{"formula": "In7P3Sb4", "sg": "R3m", "xc": "GGA-PBEsol", "volume [Å³/atom]": 30.5}
{"formula": "WMoN2", "sg": "P3m1", "case": "-0.8% biaxial strain in the (0001) plane", "xc": "GGA-PBE", "volume [Å³/atom]": 10.1}
{"formula": "AgBPb", "sg": "P6_3/mmc", "xc": "DFT-LDA", "volume [Å³/atom]": 18.4}
{"formula": "Cu3TaSe2S2", "sg": "Cmm2", "case": "+1% biaxial strain parallel to (001)", "xc": "GGA-PBE", "volume [Å³/atom]": 22.8}